Simulation summary

SnCuS2 (space group Pmna) / LDA (remark: doubtful: it includes the strain energy of another functional's geometry) / E_f -0.17 eV/atom
Sn6S3SeTe2 (space group C2/m) / LDA (remark: doubtful: it includes the strain energy of another functional's geometry) / E_f -0.47 eV/atom
BaPdO3 (space group P6322) / SevenNet-0 (machine-learned potential) / E_f -1.40 eV/atom
LiBeP (space group F-43m) / RPA@r2SCAN / E_f -0.62 eV/atom
VNi2Ag (space group P4/mmm) / PET-OMat-S (machine-learned potential) / E_f 0.01 eV/atom
Ni2CuPb (space group I4/mmm) / PBEsol / E_f 0.14 eV/atom
CdScAu2Si2 (space group P-6m2) / HSE06 / E_f -0.44 eV/atom
Ba4SSe3 (space group R-3m) / PBEsol / E_f -2.09 eV/atom
NbZr3C4 (space group Pmmm) / PBEsol / E_f -0.87 eV/atom
LiSr2CuSb2 (space group P-6m2) / HSE06 (remark: doubtful: it includes the strain energy of another functional's geometry) / E_f -0.95 eV/atom
Cd3Hg2SSe4 (space group R3m) / r2SCAN+SOC / E_f -0.57 eV/atom
AgAlSiSe4 (space group I-4) / vdW-DF3-opt1 / E_f -0.52 eV/atom
Ir3PtGa4 (space group P4/mmm) / optB88-vdW (remark: doubtful: it includes the strain energy of another functional's geometry) / E_f -0.32 eV/atom
KScC2O6 (space group R-3) / r2SCAN / E_f -2.30 eV/atom
Ga3AlN2Sb2 (space group Cm) / SCAN+rVV10 (remark: doubtful: it includes the strain energy of another functional's geometry) / E_f -0.30 eV/atom
Ag3P (silver phosphide) (space group Pmmn) / r2SCAN / E_f 0.17 eV/atom
Be2HgZn3O6 (space group P3m1) / TM (remark: doubtful: it includes the strain energy of another functional's geometry) / E_f -1.51 eV/atom
Ga2SiTe (space group I-42d) / PBEsol / E_f -0.12 eV/atom
YLaPdCu (space group F-43m) / SevenNet-0 (machine-learned potential) / E_f -0.51 eV/atom
BaCuGe (space group P-6m2) / LDA / E_f -0.37 eV/atom
Pb3MgS4 (space group R-3m) / PBEsol / E_f -0.75 eV/atom
NaBeP (space group P63/mmc) / HSE06 / E_f -0.53 eV/atom
TaAsO (space group P21/c) / PBEsol / E_f -1.29 eV/atom
Al2GeTe (space group I-42d) / LDA / E_f -0.17 eV/atom